DFT results

Calculations on La4N2Te2S (C2/m) (at 300 K) with r²SCAN+rVV10 yield a median speed (heat carriers along the worst direction) of 1.4 km/s and a median lifetime (heat carriers along the worst direction) of 14 ps. Calculations on orthorhombic EuAl₂S₄ (europium thioaluminate) (Cccm, No. 66) (temp. 300 K) with r2SCAN yield a median speed (heat carriers along the best direction) of 3.0 km/s and a median lifetime (heat carriers along the best direction) of 4.6 ps. With r²SCAN+rVV10, we obtain for monoclinic Se₂S (P2₁, No. 4) (temp. 300 K) a median speed (heat carriers along the best direction) of 1.6 km/s and a median lifetime (heat carriers along the best direction) of 5.2 ps. Calculations on WMoSe3S (P-6m2) (at 300 K) with r²SCAN+rVV10 yield a median speed (heat carriers along the best direction) of 2.4 km/s and a median lifetime (heat carriers along the best direction) of 52 ps. With r²SCAN+rVV10, we obtain for rhombohedral IrTe₆Br₃ (R3̄c, No. 167) (temp. 300 K) a median speed (heat carriers along the worst direction) of 0.87 km/s and a median lifetime (heat carriers along the worst direction) of 21 ps. With r2SCAN, we obtain for orthorhombic BaCu₂O₃ (Cmmm, No. 65) (temp. 300 K) a median speed (heat carriers along the best direction) of 2.4 km/s and a median lifetime (heat carriers along the best direction) of 5.6 ps. Calculations on orthorhombic Sc₄BCl₆ (Pbam, No. 55) (temp. 300 K) with r2SCAN yield a median speed (heat carriers along the best direction) of 2.3 km/s and a median lifetime (heat carriers along the best direction) of 8.0 ps. With r²SCAN+rVV10, we obtain for tetragonal CsYSe₄ (P4/nbm, No. 125) (temp. 600 K) a median speed (heat carriers along the worst direction) of 1.5 km/s and a median lifetime (heat carriers along the worst direction) of 8.7 ps.